AuSnTe3 (P-1) | r2SCAN+rVV10 | reflectivity at 450 nm: 51 % | reflectivity at 550 nm: 46 % | reflectivity at 633 nm: 45 % | reflectivity at 650 nm: 45 %
SrIr3Ge2 (P6/mmm) | DFT-r2SCAN | elastic stiffness constant C11: 282 GPa | elastic stiffness constant C12: 83.8 GPa | elastic stiffness constant C13: 127 GPa | elastic stiffness constant C33: 355 GPa | elastic stiffness constant C44: 90.4 GPa
CaFeSn(PO₄)₃ (R3c), 119Sn Mössbauer spectrum | DFT-r2SCAN | Sn isomer shift δ (vs. CaSnO₃ or SnO₂): -0.28 mm/s | tin quadrupole splitting Δ: -0.03 mm/s | principal EFG component V_zz at the Sn site: 0.31 ×10²¹ V/m² | Sn quadrupolar asymmetry parameter η_Q: 0.00
Fe2Pt9Zn (P4/mmm) | DFT-r2SCAN | ρλ figure of merit along the worst transport axis: 14.2 ×10⁻¹⁶ Ω m²
Sr₃Ag₂O₄Br₂ (I4/mmm) | r2SCAN+rVV10 | calculated VBM–CBM gap: 0.00 eV
CuGa5 (P21/m) | DFT-r2SCAN | interband imaginary permittivity ε″ at 0.5 eV: 140 | interband imaginary permittivity ε″ at 0.75 eV: 98 | interband imaginary permittivity ε″ at 1 eV: 54 | interband imaginary permittivity ε″ at 1.25 eV: 44 | interband imaginary permittivity ε″ at 1.5 eV: 44 | interband imaginary permittivity ε″ at 2 eV: 34
sodium calcium uranium chloride (Na₂CaUCl₈) (P2/m) | r2SCAN+U shifted to the HSE06 gap | static index of refraction (electronic only): 1.67 | clamped-ion dielectric permittivity ε(∞): 2.78 | index of refraction at 589 nm: 1.69 | long-wavelength birefringence: 0.044 | birefringence value (Δn) at λ = 589 nm: 0.049 | Abbe value: 35
AgPuTeSe (C2/m) | r2SCAN+rVV10 | d_NN(Ag–Te): 2.85 angstrom | d_NN(Pu–Se): 2.86 angstrom
GdYZn₂As₂O₂ (P4mm) | DFT-r2SCAN | zinc 3d occupation number per atom: 10 | occupied Zn 3d band centre relative to the VBM: -7.52 eV | arsenic 4s occupation number per atom: 1.7 | occupied As 4s band centre relative to the VBM: -10.86 eV | arsenic 4p occupation number per atom: 4.5 | occupied As 4p band centre relative to the VBM: -2.72 eV
magnesium tungsten fluoride (MgWF₆) (R3̄) | r2SCAN+U | m* of holes parallel to the (001) plane: 24 m₀ | m_h* along c: 13 m₀
calcium rhodium silicide (CaRh₃Si₇) (R3̄c) | DFT-r2SCAN | Bader volume averaged over Ca sites: 11.8 Å³ | Bader volume averaged over Rh sites: 19.0 Å³ | Bader volume averaged over Si sites: 13.8 Å³
AcPdSbH (P3m1) | DFT-r2SCAN | H quadrupolar coupling magnitude: 0.024 MHz | frequency of the uppermost H NQR line: 0.018 MHz
Sr2TeF2 (I4/mmm) | DFT-r2SCAN | energy spacing of the two uppermost valence bands: 1.20 eV
TlAsTe₂ (R3m) | r2SCAN+rVV10 | thallium 6s occupation number per atom: 1.9 | occupied Tl 6s band centre relative to the VBM: -5.30 eV | thallium 6p occupation number per atom: 1.2 | occupied Tl 6p band centre relative to the VBM: -4.10 eV | arsenic 4s occupation number per atom: 1.9 | occupied As 4s band centre relative to the VBM: -10.53 eV
Ba-Ca-Mg compound Ba₅CaMg₆ (Immm) | DFT-r2SCAN | Drude plasma energy ħΩ_p: 2.67 eV | √⟨v_F²⟩: 3.63 ×10⁵ m/s | λ × ρ_0: 26.8 ×10⁻¹⁶ Ω m² | minimum plasma energy ħω_p: 2.58 eV | largest principal plasma frequency: 2.74 eV | ρλ product along the best axis: 25.7 ×10⁻¹⁶ Ω m²
rubidium protactinium fluoride (Rb₄PaF₁₀) (C2/m) | DFT-r2SCAN | net spin moment: 0.07 μ_B/atom